| Formula | Space group | System | Method | Remark | Surface energy [J/m^2] |
|---|---|---|---|---|---|
| zinc tungstate(010) | P21/c, No. 14 | 11.7 Å film | r²SCAN | - | 0.4 |
| Sc-Au-Zn compound ScAu2Zn | Fm-3m, No. 225 | (110) face, 4.6 Å film | HSE06 | doubtful: it includes the strain energy of another functional's geometry | 1.0 |
| Ti4TaRu3Al2 | P4mm | (110) surface, 8.5 Å film | HSE06 | doubtful: it includes the strain energy of another functional's geometry | 2.1 |
| platinum germanide (Pt8Ge) | I4/mmm, No. 139 | (001) face, 5.9 Å film | PBEsol | - | 2.0 |
| cesium potassium chloride (CsK2Cl3) | Immm, No. 71 | (010) face, 13.1 Å film | HSE06 | - | 0.1 |
| zirconium tantalum nitride (ZrTa2N) | P4/nmm, No. 129 | (100) face, 9.9 Å film | BEEF-vdW | doubtful: it includes the strain energy of another functional's geometry | 2.6 |
| Cd2SnSiAs4(100) | I-4, No. 82 | 9.0 Å film | PBEsol | - | 0.7 |
| monazite-type lead selenate(001) | - | 7.0 Å film | r²SCAN | - | 0.3 |
| Sc-Ru-Al compound Sc3Ru2Al | P4/mmm, No. 123 | (101) face, 9.2 Å film | PET-MAD-S 1.6 (machine-learned potential) | - | 2.2 |
| CaLaSe2 | I41/amd | (001) surface, 17.8 Å film | PET-OMAD-S (machine-learned potential) | - | 0.4 |
| Ti3C2O | C2/m | (010) surface, 4.5 Å film | r²SCAN | - | 2.8 |
| In2GaNSb2 | P3m1 | (11-20) surface, 4.1 Å film | r²SCAN | - | 0.2 |
| rutile tin dioxide(101) | P42/mnm, No. 136 | 13.3 Å film | HSE06 | - | 1.6 |
| Zr2Co2Au | P4/mbm | (100) surface, 10.3 Å film | r²SCAN | - | 2.1 |
| Sc-Zr-In compound ScZr2In3 | Cmmm, No. 65 | (100) face, 13.2 Å film | PET-OMat-S (machine-learned potential) | - | 1.1 |
| Zr2Ni2Ag | P4/mbm | (100) surface, 10.5 Å film | HSE06 | doubtful: it includes the strain energy of another functional's geometry | 1.9 |
| Sr2LuBiO6 | P21/c | (010) surface, 8.9 Å film | HSE06 | - | 1.2 |
| ordered Mg0.25Cd0.75Te(010) | Cm, No. 8 | 9.2 Å film | r²SCAN+D3(BJ)-ATM | doubtful: it includes the strain energy of another functional's geometry | 0.3 |
| In4AlSb5 | I-4m2 | (100) surface, 6.9 Å film | HSE06 | - | 0.5 |
| Cd2SeTe | Pmn21 | (100) surface, 4.5 Å film | r²SCAN+rVV10 | doubtful: it includes the strain energy of another functional's geometry | 0.3 |
| L12 Fe3Ni(111) | Pm-3m, No. 221 | 6.0 Å film | WC | doubtful: it includes the strain energy of another functional's geometry | 2.6 |
| Ta-Pd-Zn compound TaPd2Zn | P4/mmm, No. 123 | (110) face, 6.0 Å film | mBEEF | doubtful: it includes the strain energy of another functional's geometry | 1.9 |
| Cd6Se5Te(10-10) | P31m, No. 157 | 19.6 Å film | N12 | doubtful: it includes the strain energy of another functional's geometry | 0.2 |
| nickel bismuth oxide (NiBi2O6) | P42/mnm, No. 136 | (001) face, 4.9 Å film | HSE06 | doubtful: it includes the strain energy of another functional's geometry | 1.6 |
| Rh4Ni3Ge | I4/mmm | (100) surface, 7.6 Å film | PBEsol | - | 2.3 |
| Ta-W-Mo compound TaW4Mo5 | P4/mmm, No. 123 | (101) face, 12.4 Å film | HSE06 | doubtful: it includes the strain energy of another functional's geometry | 4.0 |
| Ba3SrPt3 | R-3 | (11-20) surface, 9.3 Å film | LDA | doubtful: it includes the strain energy of another functional's geometry | 0.7 |
| cesium indium bromide (CsInBr3) | Fm-3m, No. 225 | (110) face, 16.1 Å film | LDA | doubtful: it includes the strain energy of another functional's geometry | 0.1 |
| silver indium antimonide (AgIn5Sb) | I4mm, No. 107 | (100) face, 4.9 Å film | PBEsol | doubtful: the cell's symmetry or starting geometry may have kept it from a lower structure | 0.5 |
| barium nickel germanide (BaNi2Ge) | P63/mmc, No. 194 | (10-10) face, 3.6 Å film | HSE06 | doubtful: it includes the strain energy of another functional's geometry | 1.2 |
| Mo-Al compound MoAl | P4/nmm, No. 129 | (100) face, 8.0 Å film | PET-OMAD-S (machine-learned potential) | - | 2.7 |
| barium gold tin antimonide (BaAu2SnSb) | I-4m2, No. 119 | (100) face, 4.7 Å film | PBEsol | - | 0.6 |